When Ga₄AlYN₆ (#8) is calculated with DFT-PBEsol, the effective mass of electrons is 0.23 m_e. We ran revPBE on Al3PAs2 (Imm2) (remark: doubtful) and found that its effective mass of electrons is 0.33 m_e. When PbHfCa₂O₆ (#123) (cell parameters taken from Ca₂TiPbO₆) is calculated with DFT-PBEsol, the effective mass of electrons is 0.26 m_e. When PtHfS₄ (#156) is calculated with LDA+SOC, the effective mass of electrons is 0.54 m_e. We ran r2SCAN+rVV10 on Bi2Sc4SeTe8 (Cm) (remark: doubtful) and found that its effective mass of electrons is 0.59 m_e. We ran DFT (r2SCAN) on K₆Si₂O₇ (#14) (+4.5% (100) biaxial strain) and found that its effective mass of electrons is 0.49 m_e. We ran DFT (r2SCAN) on TaY₂SbO₈ (#8) (remark: doubtful) and found that its effective mass of electrons is 1.50 m_e. When Sr₂H₂ClBr (#99) is calculated with DFT-PBEsol, the effective mass of electrons is 0.52 m_e. We ran DFT-PBEsol on SnCd₂GeO₆ (#146) and found that its effective mass of electrons is 0.16 m_e. When Lu₂Si₂O₇ (#227) ([110] axis strained by +1%, remaining dimensions unchanged) is calculated with DFT-PBEsol (remark: doubtful), the effective mass of electrons is 1.16 m_e. We ran DFT (LDA) on tetragonal TiPbO₃ (remark: doubtful) and found that its effective mass of electrons is 0.71 m_e. When Ga₄PAs₃ (#8) is calculated with DFT-PBE, the effective mass of electrons is 0.03 m_e. Experiment gives GaP0.25As0.75 (alloy, F-43m) an electron mass of 0.15 m_e (5.7e+18 carriers per cm³, 300 K, n-type, reflectivity and Faraday rotation).